ordered Ta₁.₅Nb₀.₅O₅ (space group #6), at 20 GPa
functional: GGA-PBE
theoretical smallest direct gap: 2.661 eV

calcium tin zirconium sulfide (CaSnZr₂S₆) (space group #123)
functional: SCAN
remark: doubtful: it includes the strain energy of another functional's geometry
formation energy: -1.32 eV/atom